First-principles data

r²SCAN+rVV10 gives a top Si atom (originally bonded to 3 O and 1 F) carrying 1 OCH3 (the surface has 1 F fewer) on amorphous SiO<sub>2</sub> with 4.1 F/nm² (A = 1.45 nm² per surface cell) (remark: one patch of a glass that a learned potential made) a Bader atomic charge of Si of 3.36 e, a total net charge on the ligands (Bader) of -0.81 e, a displacement of the Si atom away from the surface of 0.02 Å, a shortest Si–surface bond length of 1.62 Å and a number of bonds anchoring the silicon atom to the surface that remain of 3.